First-principles data

| formula | symmetry | system | method | computed bandgap [eV] | lab value |
|---|---|---|---|---|---|
| LaRuVSi2 | I-4m2 | - | AM05 | 0.00 | - |
| C$_{20}$H$_{14}$N$_4$ | P$\bar{1}$ | - | HSE06+D3 | 2.73 | - |
| Co$_4$PtCu | P$\bar{6}$ | - | HSEsol | 0.00 | - |
| La$_2$Pd$_4$Pt$_2$In | C2/m | - | vdW-DF3-opt2 | 0.00 | - |
| CO2 | Pa-3 | - | DD-RSH-CAM | 12.68 | - |
| Li3Zn | Fm-3m | - | TM | 0.00 | - |
| In$_4$NAs$_3$ | Pmm2 | +0.75% (001) biaxial strain | GGA-PBEsol | 0.00 | - |
| CsNaBi$_2$Ti$_4$O$_{12}$ | Amm2 | - | GLLB-SC | 4.79 | - |
| In$_3$GaSe$_3$S | Cm | -2% (100) biaxial strain | rev-vdW-DF2 | 0.73 | - |
| Ba$_3$Mg$_3$In$_2$Ga | P$\bar{6}$2m | +3% biaxial strain in (11$\bar{2}$0), no Poisson relaxation | HSE06 hybrid DFT | 0.00 | - |
| RhSn$_2$ | I4/mcm | -2% (110) biaxial strain | GGA-PBEsol | 0.00 | unstrained RhSn2 (C16, I4/mcm): band gap = 0 eV (a metal, no gap) |
| CaAuP | P$\bar{6}$m2 | - | r2SCAN meta-GGA | 0.00 | - |